Relaxed structures from a DFT study of interstitial B near the interface of HfO2/SiO2 on Si(001) (model 2)

They can include metastable forms and reference structures, such as a clean host or a free molecule. Learned potentials proposed many of the starting structures, and made any amorphous part.

A periodic cell (BH4Hf33O130Si122, charge -1), relaxed in r2SCAN:
290
Lattice="10.8885 0 0 0 10.8885 0 -0.2638 -0.329 39.0348" pbc="T T T"
O 7.936 8.038 0.239
O 2.76 8.084 0.278
O 2.643 2.617 0.371
Si 7.342 1.663 0.639
Si 1.647 6.926 0.609
Si 9.018 9.222 0.59
Si 8.953 3.478 0.735
Si 1.555 1.462 0.761
Si 6.814 6.961 0.761
Si 3.842 9.22 0.781
Si 3.705 3.759 0.856
Si 10.771 8.059 1.753
Si 5.449 2.561 1.862
Si 8.005 5.277 1.929
Si 10.749 2.571 1.98
Si 2.581 5.354 2.119
Si 2.653 10.763 2.06
Si 8.077 10.807 2.061
Si 5.35 8.095 2.162
Si 9.447 6.676 3.22
Si 4.077 1.245 3.329
Si 6.675 3.951 3.342
Si 1.204 9.374 3.288
Si 9.499 1.19 3.416
Si 1.174 3.977 3.382
Si 3.997 6.669 3.447
Si 6.694 9.496 3.449
Si 2.645 2.611 4.653
Si 8.076 2.592 4.682
Si 10.733 5.351 4.71
Si 2.58 8.05 4.694
Si 8.103 8.041 4.652
Si 10.823 10.713 4.746
Si 5.346 5.284 4.752
Si 5.329 10.807 4.796
Si 1.311 1.227 6.04
Si 6.733 6.68 6.038
Si 6.726 1.268 6.095
Si 3.969 3.944 6.092
Si 9.403 3.962 6.066
Si 1.244 6.683 6.061
Si 3.944 9.401 6.077
Si 9.435 9.372 6.083
Si 5.361 2.61 7.445
Si 10.81 2.589 7.375
Si 2.607 5.326 7.418
Si 8.057 5.322 7.423
Si 5.338 8.023 7.389
Si 10.793 8.022 7.437
Si 2.618 10.764 7.442
Si 8.067 10.756 7.418
Si 4.005 1.225 8.771
Si 9.445 1.238 8.754
Si 1.258 3.95 8.765
Si 6.715 3.979 8.811
Si 3.978 6.68 8.785
Si 9.425 6.664 8.782
Si 1.257 9.389 8.796
Si 6.701 9.372 8.758
Si 2.649 2.6 10.091
Si 8.127 2.625 10.131
Si 10.769 5.292 10.123
Si 8.063 8.02 10.123
Si 5.349 10.733 10.104
Si 10.744 10.725 10.118
Si 5.334 5.326 10.153
Si 2.629 8.047 10.159
Si 1.256 1.22 11.373
Si 6.752 1.209 11.396
Si 3.997 3.933 11.497
Si 1.218 6.661 11.468
Si 6.719 6.675 11.51
Si 4.009 9.412 11.522
Si 9.385 9.37 11.521
Si 9.461 3.977 11.574
Si 2.575 -0.081 12.769
Si 5.429 2.529 12.763
Si 0.012 2.552 12.809
Si 2.587 5.303 12.793
Si 8.023 10.775 12.841
Si 8.036 5.325 12.931
Si 10.729 7.979 12.865
Si 5.411 8.07 12.874
Si 9.484 1.212 14.115
Si 3.96 1.284 14.101
Si 3.995 6.656 14.094
Si 1.25 9.392 14.104
Si 6.713 3.841 14.245
Si 1.365 3.875 14.235
Si 6.66 9.512 14.326
Si 9.338 6.716 14.364
Si 4.947 4.93 15.323
Si 3.382 3.149 15.434
Si 10.524 4.945 15.379
Si 2.804 8.199 15.363
Si 10.638 10.569 15.444
Si 8.364 2.682 15.536
Si 4.869 10.567 15.541
Si 8.279 8.487 15.69
O 9.409 3.878 15.925
O 3.863 9.324 15.922
O 9.518 9.504 16.037
H 0.396 0.321 16.625
O 2.095 7.48 16.646
H 5.254 5.286 16.74
O 0.43 5.351 16.727
O 8.033 1.899 16.937
O 5.055 0.422 16.998
O 3.792 2.741 17.013
O 7.563 8.323 17.183
Si 1.187 6.49 17.516
Si 4.645 1.705 17.912
O 0.024 7.378 18.202
Si 7.599 1.462 18.434
O 2.126 5.645 18.544
O 7.56 10.712 18.515
O 6.08 2.076 18.62
Si 7.583 9.1 18.609
O 3.9 7.44 19.092
O 3.588 1.495 19.16
O 8.899 8.612 19.435
O 4.189 9.966 19.416
O 8.651 2.027 19.541
O 6.343 8.52 19.518
Si 10.351 7.905 19.604
Si 3.076 6.188 19.712
Si 4.77 8.543 19.888
Si 3.646 0.332 20.246
O 4.181 5.159 20.25
O 0.583 8.775 20.313
O 9.976 6.586 20.549
O 10.482 3.791 20.572
Si 9.657 2.384 20.794
O 6.792 5.776 20.764
O 2.036 6.569 20.928
O 2.237 -0.129 20.959
O 10.739 1.134 20.98
Si 5.423 5.098 21.283
O 4.272 8.37 21.444
O 4.588 0.688 21.498
O 5.569 3.548 21.676
Hf 8.273 6.697 21.68
Hf 1.967 8.511 21.735
O 7.001 10.471 21.717
Hf 0.261 5.237 21.817
Si 1.019 0.539 21.919
O 8.793 2.429 22.178
O 9.132 8.634 22.224
Si 5.71 0.22 22.517
O 6.843 7.956 22.628
Si 7.731 9.353 22.655
O 0.681 10.018 22.702
O 9.206 5.439 22.798
O 5.09 5.752 22.793
O 1.662 1.59 22.916
O 0.584 7.357 22.981
O 0.013 3.723 23.074
O 2.064 5.017 23.122
O 6.108 1.487 23.462
O 2.936 8.198 23.544
Hf 5.412 3.513 23.616
Hf 4.94 7.71 23.615
O 5.415 9.981 23.682
Hf 9.134 3.313 23.917
Hf 10.384 8.858 24.042
Hf 1.644 3.193 24.125
O 8.168 10.049 24.052
O 3.7 2.753 24.308
O 7.215 3.97 24.259
Hf 1.973 6.555 24.47
O 8.967 7.71 24.976
Hf 6.713 0.352 25.218
O -0.097 2.398 25.208
O 3.835 6.514 25.162
O 8.291 1.838 25.257
O 0.67 5.208 25.342
O 6.169 7.473 25.262
O 0.105 10.244 25.423
O 0.675 7.816 25.627
O 5.228 4.305 25.845
O 9.115 4.463 25.906
O 2.083 3.338 26.142
Hf 9.989 6.315 26.112
O 5.858 1.89 26.169
Hf 9.83 0.813 26.281
Hf 3.93 2.641 26.428
Hf 7.19 3.563 26.38
Hf 7.502 8.515 26.444
O 5.739 9.973 26.421
O 8.237 10.447 26.529
Hf 5.176 6.222 26.735
Hf 0.261 3.683 27.026
O 3.308 0.841 27.166
Hf 1.247 9.43 27.161
O 3.117 8.68 27.272
O 6.862 5.193 27.512
O 8.966 7.505 27.475
O 9.763 2.304 27.672
O 6.247 7.708 27.817
O 0.071 0.023 27.882
O -0.131 5.535 27.855
Hf 4.532 10.019 28.116
O 3.843 6.065 28.223
O 7.304 2.766 28.271
O 3.881 3.33 28.335
O 1.149 2.651 28.508
O 0.779 8.03 28.498
Hf 2.848 1.666 29.147
O 6.485 10.006 29.054
Hf 2.757 7.565 29.23
O 2.374 10.2 29.172
O 4.665 0.78 29.322
Hf 9.946 7.095 29.277
Hf 10.496 1.333 29.445
Hf 6.641 1.2 29.484
Hf 7.191 4.44 29.504
O 8.634 0.659 29.562
O 4.445 8.523 29.645
O 8.9 5.405 29.718
Hf 6.41 8.029 29.868
Hf 4.138 4.601 30.024
O 5.935 5.957 29.989
O 8.533 8.346 30.056
O 5.718 3.095 30.23
O 1.439 1.2 30.518
O 2.719 5.913 30.493
O 2.923 3.119 30.816
O 10.494 10.389 30.791
O 10.487 2.814 31.013
O -0.135 6.423 30.981
O 1.914 8.179 31.041
Hf 1.625 10.145 31.184
Hf 8.491 10.225 31.222
O 7.892 3.754 31.34
O 7.01 0.929 31.394
Hf 9.724 4.691 31.54
O 6.76 9.04 31.686
Hf 1.37 2.672 32.02
O 3.383 10.439 32.025
O 4.975 4.624 32.116
Hf 1.577 6.494 32.225
Hf 6.258 2.745 32.286
O 0.806 4.551 32.456
O 5.407 7.274 32.754
O 1.114 0.701 32.927
O 4.759 1.592 32.95
O 9.018 5.389 33.229
Si 4.74 5.837 33.193
Si 6.18 8.638 33.164
O 8.85 10.253 33.178
Si 4.208 0.118 33.283
O 3.17 6.106 33.336
O 0.642 7.642 33.549
O 5.276 9.859 33.728
O 7.502 1.937 33.825
O 7.404 8.395 34.207
Si 1.667 0.909 34.438
O 1.575 2.611 34.38
O 3.158 0.33 34.549
B 6.984 2.759 34.647
O 5.481 5.459 34.562
Si 8.552 9.52 34.592
Si 9.257 5.198 34.803
O 10.182 3.852 34.991
Si 0.081 7.685 35.051
O 9.948 8.934 35.199
Si 6.413 4.426 35.395
Si 0.792 3.584 35.521
O 10.075 6.402 35.456
O 7.873 5.111 35.619
O 0.775 0.4 35.669
O 1.627 4.919 35.765
O 7.914 10.383 35.825
O 1.357 7.573 36.079
Si 1.931 6.196 36.742
O 5.577 4.314 36.765
O 0.72 2.685 36.859
O 3.549 6.221 36.91
Si 0.228 1.144 37.016
O 9.517 1.096 37.088
Si 8.346 -0.01 37.302
Si 4.651 5.283 37.659
O 7.116 0.696 38.118
O 1.149 5.935 38.154
O 8.989 9.669 38.194
O 0.844 0.489 38.349
H 9.08 3.537 38.387
O 5.655 6.221 38.498
O 3.829 4.243 38.551
H 4.223 9.481 38.612

A periodic cell (BH4Hf33O130Si122, charge -1), relaxed in r2SCAN:
290
Lattice="10.8885 0 0 0 10.8885 0 -0.2638 -0.329 39.0348" pbc="T T T"
O 7.936 7.964 0.202
O 2.736 8.043 0.283
O 2.656 2.542 0.391
Si 7.387 1.611 0.632
Si 9.017 9.145 0.582
Si 1.628 6.892 0.661
Si 6.824 6.874 0.731
Si 1.567 1.401 0.82
Si 8.984 3.422 0.75
Si 3.835 9.167 0.785
Si 3.728 3.678 0.865
Si 10.763 8.013 1.786
Si 5.477 2.49 1.864
Si 8.023 5.22 1.929
Si 10.765 2.518 2.01
Si 8.093 10.741 2.048
Si 2.605 5.295 2.109
Si 5.361 8.024 2.128
Si 2.671 10.7 2.093
Si 9.453 6.616 3.234
Si 4.105 1.185 3.341
Si 6.694 3.889 3.34
Si 1.211 9.319 3.309
Si 9.509 1.124 3.42
Si 1.202 3.926 3.39
Si 4.016 6.612 3.439
Si 6.704 9.426 3.428
Si 8.113 7.986 4.648
Si 8.092 2.532 4.677
Si 2.67 2.557 4.652
Si 5.364 5.228 4.742
Si 10.754 5.297 4.711
Si 2.599 7.989 4.689
Si 5.353 10.739 4.791
Si 10.836 10.661 4.756
Si 1.331 1.178 6.037
Si 6.747 6.625 6.033
Si 6.745 1.209 6.088
Si 3.99 3.892 6.088
Si 9.421 3.902 6.058
Si 1.264 6.63 6.059
Si 3.96 9.342 6.07
Si 9.446 9.316 6.08
Si 10.83 2.538 7.367
Si 5.381 2.555 7.431
Si 2.626 5.272 7.408
Si 8.077 5.268 7.408
Si 5.353 7.968 7.378
Si 10.814 7.973 7.426
Si 2.638 10.71 7.428
Si 8.086 10.703 7.411
Si 9.464 1.188 8.743
Si 6.718 9.319 8.744
Si 4.024 1.174 8.755
Si 1.277 3.898 8.755
Si 6.735 3.926 8.796
Si 3.993 6.629 8.773
Si 9.449 6.61 8.762
Si 1.277 9.342 8.784
Si 2.67 2.549 10.071
Si 8.15 2.578 10.113
Si 10.789 5.242 10.105
Si 5.351 5.273 10.131
Si 2.648 8.001 10.14
Si 8.091 7.97 10.093
Si 5.369 10.684 10.083
Si 10.765 10.681 10.105
Si 1.273 1.183 11.361
Si 6.774 1.16 11.372
Si 1.234 6.616 11.447
Si 4.013 3.88 11.476
Si 6.748 6.625 11.47
Si 9.405 9.321 11.497
Si 4.026 9.37 11.498
Si 9.483 3.929 11.558
Si 5.448 2.48 12.73
Si 2.59 10.762 12.745
Si 0.037 2.52 12.801
Si 2.605 5.255 12.759
Si 10.744 7.933 12.836
Si 5.45 8.031 12.818
Si 8.051 10.73 12.809
Si 8.05 5.276 12.897
Si 4.043 6.61 14.017
Si 3.975 1.244 14.069
Si 9.508 1.164 14.092
Si 1.264 9.343 14.079
Si 6.731 3.791 14.212
Si 1.388 3.853 14.233
Si 9.347 6.67 14.327
Si 6.68 9.47 14.286
Si 4.971 4.895 15.279
Si 2.859 8.147 15.274
Si 3.406 3.118 15.388
Si 10.524 4.912 15.365
Si 10.653 10.517 15.423
Si 8.38 2.635 15.498
Si 4.89 10.521 15.492
Si 8.293 8.442 15.644
O 9.424 3.826 15.905
O 3.891 9.275 15.882
O 9.521 9.464 16.026
O 2.208 7.344 16.54
H 0.408 0.264 16.609
H 5.28 5.265 16.694
O 0.339 5.369 16.755
O 8.044 1.865 16.915
O 5.082 0.363 16.964
O 3.818 2.703 16.971
O 7.579 8.275 17.159
Si 1.22 6.486 17.441
Si 4.655 1.652 17.857
O 0.154 7.546 18.066
Si 7.601 1.424 18.398
O 2.105 5.633 18.512
O 7.62 10.669 18.498
O 6.08 2.013 18.598
Si 7.597 9.066 18.564
O 3.585 1.435 19.098
O 4.013 7.325 19.054
O 8.87 8.471 19.447
O 4.144 9.89 19.384
O 8.619 1.987 19.539
Si 10.438 7.911 19.491
O 6.374 8.531 19.532
Si 3.09 6.132 19.668
Si 4.784 8.491 19.851
Si 3.657 0.295 20.2
O 4.111 5.036 20.25
O 10.085 6.547 20.333
O 0.56 8.829 20.293
O 6.68 5.828 20.61
O 10.46 3.657 20.661
Si 9.639 2.246 20.788
O 10.722 0.994 20.875
O 2.078 6.616 20.86
O 2.267 -0.137 20.971
Si 5.406 5.061 21.223
Hf 8.208 6.893 21.26
O 4.621 0.681 21.426
O 4.269 8.342 21.404
O 5.673 3.54 21.672
Hf 2.001 8.491 21.658
Hf 0.083 5.232 21.784
Si 0.994 0.496 21.875
O 7.012 10.541 21.866
O 8.83 2.188 22.209
O 9.076 8.76 22.242
O 9.067 5.683 22.437
O 6.784 7.937 22.497
Si 5.636 0.228 22.56
O 5.057 5.71 22.748
Si 7.628 9.32 22.737
O 0.717 9.992 22.708
O 1.489 1.653 22.852
O 0.584 7.304 22.888
O 1.934 4.956 23.014
O 10.63 3.918 23.293
Hf 4.91 7.709 23.541
O 2.904 8.138 23.48
O 5.94 1.474 23.564
Hf 5.389 3.595 23.608
O 5.256 9.936 23.641
Hf 10.397 8.731 23.896
Hf 9.021 3.006 23.981
Hf 1.489 3.204 24.113
O 3.599 2.975 24.278
O 7.228 3.877 24.302
O 7.857 9.791 24.278
Hf 1.987 6.471 24.372
O 9.014 7.498 24.799
O 10.627 2.218 25.225
O 3.812 6.528 25.156
O 6.15 7.483 25.178
Hf 6.5 0.305 25.341
O 8.139 1.705 25.428
O 0.791 5.091 25.386
O -0.147 10.09 25.398
O 0.689 7.697 25.536
O 5.248 4.405 25.802
O 9.106 4.313 25.971
Hf 10.022 6.152 25.995
O 1.903 3.046 26.133
O 5.721 1.94 26.221
Hf 7.702 8.44 26.184
Hf 9.708 0.675 26.402
Hf 3.868 2.832 26.376
Hf 7.127 3.493 26.424
O 5.456 10.037 26.477
Hf 5.22 6.325 26.696
O 8.093 10.364 26.669
Hf 0.145 3.535 27.031
Hf 1.008 9.231 27.026
O 9.182 7.51 27.297
O 2.921 9.039 27.296
O 3.371 1.132 27.38
O 6.811 5.147 27.557
O 6.523 7.744 27.683
O 9.691 2.147 27.833
O -0.153 5.419 27.817
O 0.06 -0.093 27.919
O 3.818 3.749 28.203
O 3.887 6.439 28.212
Hf 4.425 10.345 28.209
O 7.178 2.68 28.426
O 1.066 2.662 28.589
O 0.809 7.957 28.552
O 6.487 10.314 29.074
Hf 2.963 2.149 29.209
Hf 10.021 6.915 29.16
Hf 2.755 7.99 29.351
O 4.638 1.047 29.544
Hf 7.135 4.494 29.501
O 4.642 8.668 29.544
O 2.618 10.163 29.494
Hf 10.625 1.365 29.616
Hf 6.566 8.2 29.649
Hf 6.616 1.273 29.802
O 8.93 5.269 29.767
O 8.762 8.394 29.819
Hf 4.119 5.074 29.873
O 6.05 6.177 29.949
O 8.616 0.754 30.27
O 5.509 3.453 30.267
O 2.701 6.28 30.508
O 1.678 1.407 30.622
O 2.824 3.634 30.666
O -0.025 10.452 30.765
O 10.663 6.49 31.014
O 10.525 2.858 31.105
Hf 9.022 9.948 31.239
O 1.929 8.434 31.268
Hf 2.028 10.397 31.415
O 7.711 3.752 31.452
Hf 9.708 4.686 31.629
O 7.132 8.977 31.566
O 6.103 1.246 31.916
Hf 1.591 2.918 32.115
O 4.88 5.092 32.13
O 3.868 -0.214 32.175
Hf 1.484 6.678 32.25
Hf 5.91 3.336 32.345
O 0.797 4.708 32.481
O 5.401 7.59 32.69
Si 5.174 0.297 32.932
O 1.366 0.767 33.031
O 3.549 2.798 33.077
Si 6.565 8.623 33.055
Si 4.631 6.271 33.241
O 9.005 10.267 33.205
O 8.991 5.346 33.337
O 3.076 6.503 33.411
O 0.483 7.699 33.597
O 5.976 9.999 33.627
B 3.632 1.859 34.068
O 7.744 8.239 34.105
O 4.834 1.243 34.221
O 6.449 3.625 34.181
O 1.039 2.767 34.388
Si 1.776 1.256 34.533
O 5.378 5.965 34.621
Si 8.689 9.515 34.625
Si 9.104 5.335 34.947
Si 0.074 7.747 35.144
Si 6.256 4.783 35.279
O 10.087 9.095 35.335
O 9.883 3.983 35.398
O 9.952 6.555 35.533
Si 0.531 3.662 35.694
O 7.69 5.355 35.709
O 1.13 0.446 35.766
O 1.483 4.939 35.821
O 7.889 10.3 35.804
O 1.366 7.57 36.12
O 5.413 4.303 36.55
Si 1.872 6.181 36.814
O 9.622 0.924 36.932
O 0.666 2.677 36.964
O 3.482 6.162 36.992
Si 0.324 1.084 37.051
Si 8.398 -0.091 37.276
Si 4.616 5.192 37.645
O 7.213 0.68 38.089
O 1.067 5.921 38.202
O 9.005 9.585 38.178
O 0.839 0.422 38.411
H 9.111 3.453 38.393
O 3.881 4.084 38.518
O 5.7 6.065 38.453
H 4.194 9.431 38.605

A periodic cell (BH4Hf33O130Si122, charge +1), relaxed in r2SCAN:
290
Lattice="10.8885 0 0 0 10.8885 0 -0.2638 -0.329 39.0348" pbc="T T T"
O 7.923 7.925 0.192
O 2.72 8.024 0.241
O 2.634 2.51 0.348
Si 7.312 1.575 0.639
Si 1.626 6.856 0.604
Si 8.989 9.119 0.559
Si 8.938 3.385 0.719
Si 6.815 6.822 0.693
Si 3.82 9.144 0.742
Si 1.544 1.367 0.768
Si 3.712 3.651 0.797
Si 10.75 7.98 1.739
Si 5.432 2.476 1.862
Si 8.004 5.184 1.918
Si 10.739 2.489 1.964
Si 8.066 10.711 2.038
Si 2.595 5.265 2.061
Si 5.341 7.986 2.081
Si 2.651 10.674 2.055
Si 9.438 6.592 3.204
Si 4.068 1.159 3.323
Si 1.181 3.901 3.343
Si 6.667 3.87 3.329
Si 1.192 9.29 3.271
Si 9.488 1.102 3.391
Si 3.996 6.582 3.403
Si 6.674 9.388 3.399
Si 2.638 2.535 4.637
Si 8.091 7.961 4.63
Si 8.071 2.508 4.666
Si 5.34 5.21 4.732
Si 10.741 5.273 4.684
Si 2.58 7.962 4.665
Si 10.816 10.636 4.73
Si 5.328 10.711 4.769
Si 1.302 1.153 6.022
Si 9.405 3.886 6.04
Si 1.243 6.607 6.042
Si 6.725 6.604 6.021
Si 6.72 1.182 6.071
Si 3.963 3.872 6.072
Si 3.938 9.319 6.053
Si 9.424 9.298 6.061
Si 5.358 2.535 7.425
Si 10.806 2.518 7.365
Si 8.058 5.25 7.404
Si 2.605 5.256 7.408
Si 5.334 7.953 7.378
Si 10.791 7.954 7.42
Si 2.615 10.691 7.423
Si 8.065 10.685 7.408
Si 9.44 1.172 8.745
Si 6.696 9.308 8.747
Si 3.999 1.158 8.755
Si 1.253 3.884 8.752
Si 6.712 3.911 8.792
Si 3.974 6.614 8.775
Si 9.423 6.597 8.765
Si 1.25 9.327 8.782
Si 2.646 2.537 10.086
Si 8.122 2.563 10.127
Si 10.768 5.231 10.116
Si 5.338 5.265 10.146
Si 8.063 7.958 10.117
Si 5.348 10.675 10.098
Si 10.745 10.669 10.117
Si 2.625 7.986 10.155
Si 1.252 1.167 11.377
Si 6.748 1.15 11.395
Si 3.997 3.875 11.49
Si 1.214 6.6 11.464
Si 6.719 6.619 11.505
Si 9.385 9.313 11.517
Si 4.007 9.357 11.514
Si 9.459 3.921 11.568
Si 0.011 2.506 12.821
Si 5.429 2.476 12.768
Si 2.59 5.254 12.796
Si 8.025 10.722 12.846
Si 2.576 10.755 12.773
Si 8.037 5.275 12.935
Si 10.731 7.925 12.87
Si 5.416 8.022 12.874
Si 3.955 1.239 14.105
Si 9.482 1.164 14.122
Si 4 6.613 14.092
Si 1.249 9.345 14.107
Si 1.356 3.844 14.25
Si 6.71 3.795 14.247
Si 6.655 9.47 14.335
Si 9.332 6.674 14.372
Si 4.948 4.889 15.326
Si 3.377 3.112 15.432
Si 10.519 4.916 15.403
Si 2.808 8.157 15.364
Si 8.363 2.64 15.54
Si 10.642 10.526 15.452
Si 4.865 10.532 15.557
Si 8.274 8.451 15.705
O 9.408 3.836 15.922
O 3.863 9.283 15.928
O 9.52 9.461 16.041
H 0.404 0.276 16.631
O 2.099 7.427 16.639
H 5.245 5.238 16.746
O 0.394 5.33 16.767
O 8.037 1.868 16.946
O 5.046 0.39 17.013
O 3.792 2.713 17.006
O 7.563 8.306 17.202
Si 1.172 6.476 17.527
Si 4.644 1.686 17.914
O 0.031 7.405 18.202
Si 7.599 1.451 18.445
O 7.569 10.701 18.539
O 6.078 2.059 18.624
O 2.101 5.646 18.578
Si 7.576 9.09 18.622
O 3.862 7.476 19.113
O 3.583 1.509 19.166
O 6.332 8.518 19.531
O 8.878 8.587 19.472
O 4.199 9.99 19.452
O 8.644 2.033 19.555
Si 10.357 7.925 19.604
Si 3.057 6.211 19.728
Si 4.764 8.558 19.904
Si 3.647 0.361 20.264
O 4.174 5.195 20.264
O 0.574 8.808 20.323
O 10.48 3.81 20.584
O 9.998 6.609 20.558
Si 9.653 2.402 20.796
O 6.792 5.83 20.759
O 2.24 -0.106 20.982
O 10.74 1.16 20.995
O 2.022 6.595 20.952
Si 5.43 5.142 21.276
O 4.581 0.735 21.518
O 4.278 8.381 21.467
O 5.598 3.59 21.663
Hf 8.277 6.75 21.662
Hf 1.96 8.545 21.737
O 7.004 10.514 21.742
Hf 0.258 5.268 21.804
Si 1.021 0.572 21.931
O 8.797 2.456 22.191
O 9.132 8.684 22.257
Si 5.707 0.268 22.529
O 6.842 7.994 22.638
Si 7.722 9.393 22.68
O 0.681 10.055 22.722
O 9.192 5.476 22.786
O 5.098 5.778 22.8
O 1.662 1.625 22.932
O 0.579 7.4 23.006
O 0.012 3.774 23.091
O 2.065 5.058 23.148
O 6.106 1.538 23.474
Hf 5.423 3.577 23.594
Hf 4.933 7.757 23.605
O 2.932 8.238 23.553
O 5.409 10.031 23.699
Hf 9.13 3.366 23.905
Hf 10.388 8.903 24.044
Hf 1.641 3.23 24.124
O 8.139 10.074 24.096
O 3.708 2.832 24.302
O 7.214 4.029 24.273
Hf 1.972 6.6 24.477
O 8.965 7.758 25
Hf 6.704 0.408 25.224
O -0.111 2.45 25.224
O 3.839 6.569 25.177
O 8.28 1.899 25.277
O 6.167 7.542 25.282
O 0.665 5.269 25.375
O 0.092 10.3 25.442
O 0.676 7.875 25.653
O 5.243 4.377 25.868
O 9.122 4.512 25.93
O 2.07 3.373 26.148
Hf 9.986 6.377 26.13
O 5.854 1.951 26.174
Hf 9.824 0.873 26.3
Hf 3.942 2.723 26.396
Hf 7.195 3.6 26.37
Hf 7.522 8.588 26.444
O 5.739 10.041 26.452
O 8.233 10.518 26.564
Hf 5.197 6.303 26.717
Hf 0.239 3.748 27.011
O 3.339 0.922 27.187
Hf 1.222 9.49 27.152
O 3.113 8.789 27.292
O 6.901 5.263 27.507
O 8.991 7.604 27.504
O 9.739 2.364 27.707
O 0.059 0.086 27.912
O -0.145 5.6 27.882
O 6.288 7.786 27.853
Hf 4.528 10.138 28.122
O 3.855 6.161 28.222
O 7.265 2.817 28.299
O 3.899 3.425 28.301
O 1.124 2.722 28.508
O 0.793 8.101 28.521
Hf 2.835 1.774 29.119
O 6.495 10.133 29.106
Hf 2.768 7.668 29.236
O 2.382 10.291 29.204
Hf 9.965 7.169 29.285
O 4.651 0.891 29.387
Hf 7.218 4.559 29.442
Hf 10.509 1.446 29.471
Hf 6.617 1.307 29.568
O 8.622 0.814 29.748
O 4.454 8.63 29.651
O 8.915 5.493 29.762
Hf 4.142 4.716 29.93
Hf 6.4 8.134 29.885
O 5.948 6.027 29.983
O 8.542 8.418 30.126
O 5.731 3.244 30.262
O 2.773 6.025 30.508
O 1.472 1.298 30.553
O 2.901 3.266 30.702
O 10.526 10.408 30.773
O 10.496 2.903 31.026
O -0.079 6.487 30.983
O 1.928 8.264 31.065
Hf 1.631 10.222 31.168
Hf 8.556 10.271 31.239
O 7.947 3.862 31.346
O 6.919 1.17 31.555
Hf 9.817 4.775 31.564
O 6.741 9.248 31.694
Hf 1.47 2.753 32.07
O 3.437 10.422 32.074
Hf 6.442 3.023 32.246
O 4.986 4.669 32.172
Hf 1.625 6.574 32.242
O 0.881 4.62 32.483
O 5.473 7.35 32.55
O 1.096 0.665 32.928
B 3.696 2.293 33.006
Si 6.242 8.662 33.126
O 4.711 1.547 33.203
Si 4.791 5.972 33.159
O 8.87 10.341 33.211
O 9.044 5.344 33.277
O 3.24 6.266 33.356
Si 4.103 -0.126 33.454
O 0.632 7.625 33.582
O 5.278 9.771 33.867
O 7.477 8.383 34.127
O 6.602 3.33 34.179
Si 1.535 0.848 34.471
O 1.444 2.526 34.479
O 5.635 5.761 34.503
O 3.041 0.215 34.633
Si 8.59 9.522 34.591
Si 9.247 5.15 34.862
O 10.138 3.798 35.072
Si 0.079 7.641 35.09
Si 6.411 4.54 35.231
O 9.96 8.91 35.206
O 10.054 6.374 35.494
Si 0.73 3.517 35.627
O 0.661 0.325 35.699
O 7.876 5.018 35.695
O 1.606 4.837 35.792
O 7.892 10.357 35.803
O 1.367 7.503 36.094
O 5.479 4.205 36.494
Si 1.927 6.119 36.765
O 3.546 6.117 36.927
O 0.663 2.609 36.954
O 9.451 1.041 37.142
Si 0.161 1.066 37.075
Si 8.291 -0.082 37.313
Si 4.668 5.118 37.565
O 7.049 0.605 38.114
O 1.123 5.849 38.154
O 8.939 9.572 38.157
O 0.802 0.373 38.369
H 9.045 3.457 38.369
O 3.901 4.028 38.446
O 5.743 5.981 38.399
H 4.183 9.416 38.569
